Calculations on BaTaNiS3 in P21/m with DFT (r2SCAN) yield a Ba 5p orbital occupancy per atom of 6.0, an occupied Ba 5p band center relative to the valence band maximum of -13.91 eV, a Ni 3d orbital occupancy per atom of 8.9, an occupied Ni 3d band center relative to the valence band maximum of -1.86 eV, a Ta 5d orbital occupancy per atom of 3.9 and a S 3p orbital occupancy per atom of 4.8.

With DFT (r2SCAN), we obtain for PuNF in P4/nmm a Pu 6d orbital occupancy per atom of 1.4, an occupied Pu 6d band center relative to the valence band maximum of -3.95 eV, a Pu 5f orbital occupancy per atom of 4.9, an occupied Pu 5f band center relative to the valence band maximum of -1.45 eV, a N 2p orbital occupancy per atom of 3.7 and an occupied N 2p band center relative to the valence band maximum of -2.85 eV.

Calculations on potassium electro-sodalite (K4Al3Si3O12) with DFT (r2SCAN) yield an O 2p orbital occupancy per atom of 5.2 and an occupied O 2p band center relative to the valence band maximum of -6.49 eV.

Calculations on CrMnRuSi in No. 119 with DFT (r2SCAN) yield a Cr 3d orbital occupancy per atom of 5.1, a mean energy of the filled chromium 3d states measured from the Fermi level of -2.15 eV, a Mn 3d orbital occupancy per atom of 5.6, a mean energy of the filled manganese 3d states measured from the Fermi level of -2.87 eV, a Ru 4d orbital occupancy per atom of 7.5 and a mean energy of the filled ruthenium 4d states measured from the Fermi level of -2.74 eV.